First-principles data

Formula  Space group  experiment  Theory  Remark  Result
BiSnGeO5  C2/c  -  r2SCAN  -  density 6.86 g/cm³; energy above competing phases 64 meV/atom; cohesive energy 4.57 eV/atom
KYO2  R-3m  -  r2SCAN+rVV10  -  bulk modulus 92 GPa
Ta3Mo3C  P21/m  -  r2SCAN  -  density 13.11 g/cm³; energy above competing phases 82 meV/atom
TmCrGe  P-6  -  r2SCAN  -  density 8.34 g/cm³; energy above competing phases -8 meV/atom; states at Fermi level 0.12 per eV per atom
triiron tetraoxide  P21/m  Fe3O4 (Fd-3m): ordered moment = 3.82 μB (for Fe, A site, polarized neutron diffraction); Fe3O4 (magnetite, Fd-3m): saturation magnetisation = 0.6 T (saturation)  r2SCAN+U  -  largest atomic moment 3.96 μB; magnetisation 0.00 T; lead of parallel spins over the best other order -171.1 meV per magnetic atom
Ga4O5  Cm  -  r2SCAN  -  net moment 0.00 μB/atom
IrTeF7  P1  -  r2SCAN+rVV10  -  energy of formation -1.92 eV/atom
Ge3S5  C2/m  -  r2SCAN+rVV10  -  density 3.27 g/cm³; energy above competing phases 10 meV/atom; cohesive energy 3.81 eV/atom
V3CoNi2Si3  Amm2  -  r2SCAN  -  density 6.29 g/cm³; energy above competing phases 16 meV/atom; cohesive energy 5.25 eV/atom; states at Fermi level 0.57 per eV per atom
RbDy2AlO5  P21/c  -  r2SCAN  4f levels left out  theoretical band gap 3.42 eV
zinc telluride  P42/mnm  ZnTe (F-43m): band gap = 2.26 eV (298 K)  HSE06  -  theoretical band gap 2.41 eV
Ba2NbMoO6  Pm-3m  -  r2SCAN  -  net moment 0.03 μB/atom
rock-salt ScSb  Fm-3m  -  r2SCAN  -  net moment 0.00 μB/atom
ScZrMnB6  Pbam  -  r2SCAN  -  volume 9.3 Å³/atom
SnGe3Te4  R3m  -  r2SCAN+rVV10  -  volume 28.8 Å³/atom
MnFeIn2O6  P31m  -  r2SCAN+U  the magnetic order is undecided  largest atomic moment 3.91 μB; magnetisation 0.03 T; lead of parallel spins over the best other order -92 meV per magnetic atom
Mg2ZnO3  Imm2  -  r2SCAN  -  volume 11.8 Å³/atom
Cu5Sc2AlF24  P2/m  -  r2SCAN+U  -  shear modulus 40 GPa; Young's modulus 99 GPa
Sc2TiO5  C2/m  -  r2SCAN  -  net moment 0.00 μB/atom
Ag2Ir2O5  Cmcm  -  r2SCAN  -  volume 12.4 Å³/atom
CeSc(BH4)6  Fm-3  -  r2SCANh  -  energy of formation -0.32 eV/atom
HfSi2N4  C2/c  -  PET-MAD, harmonic, on a structure that the potential relaxed and DFT didn't  -  lowest optical phonon at Γ (negative if imaginary) by a learned potential 30 cm⁻¹; highest phonon at Γ without the LO shift by a learned potential 972 cm⁻¹; lowest phonon among the waves that double the cell (negative if imaginary) by a learned potential 10 cm⁻¹; most imaginary phonon (negative, or 0 if there is none) by a learned potential 0 cm⁻¹; top of the phonon spectrum by a learned potential 1020 cm⁻¹; mean phonon frequency by a learned potential 522 cm⁻¹
spinel CoFe2O4  Fd-3m  density = 5.3 g/cm³ (given as specific gravity)  r2SCAN+U  -  density 5.16 g/cm³; energy above competing phases 11 meV/atom
Y2Be2[B2O6(OH)](OH)3  P21  -  r2SCAN+rVV10  -  net moment 0.00 μB/atom
Na4Li2Cu4SiTe7  C2221  -  r2SCAN, harmonic  -  lowest optical phonon at Γ (negative if imaginary) by r2SCAN -33 cm⁻¹; highest phonon at Γ without the LO shift by r2SCAN 391 cm⁻¹; lowest phonon among the waves that double the cell (negative if imaginary) by r2SCAN -33 cm⁻¹; most imaginary phonon (negative, or 0 if there is none) by r2SCAN -33 cm⁻¹; top of the phonon spectrum by r2SCAN 393 cm⁻¹
TiGa2Sn2  P4/nmm  -  r2SCAN  -  volume 20.6 Å³/atom
Sr2GeO3  Pbcn  -  r2SCAN  -  net moment 0.00 μB/atom
Bi4As2S3  C2/m  -  HSE06+D3  -  net moment 0.00 μB/atom
Bi2SbSe5  C2/m  -  r2SCAN+rVV10  -  net moment 0.00 μB/atom
KCoAs  P4/nmm  -  r2SCAN+rVV10  -  shear modulus 12 GPa; Young's modulus 31 GPa
Cu5InTe4  P1  -  r2SCAN+rVV10  -  volume 23.0 Å³/atom
PNO5  I-4  -  r2SCAN+rVV10  -  net moment 0.00 μB/atom